Computed values

| Crystal | Case | Theory | Remark | Electron affinity E_ea of the termination with the higher vacuum energy, using the bulk conduction band edge [eV] | EA (bulk band edge, lower-vacuum-level surface) [eV] |
|---|---|---|---|---|---|
| a free-standing (0001) film of 8 cation layers cut from α (corundum, R-3c) Al2O3 | indexed on a 4.8 × 4.8 × 13.0 Å cell, with 2 HF taken up on each face per 20 Å² cell | r2SCAN+rVV10 | not checked against measurements; sensitive to the arrangement of H; the k-mesh can miss a band edge | 0.16 | -1.33 |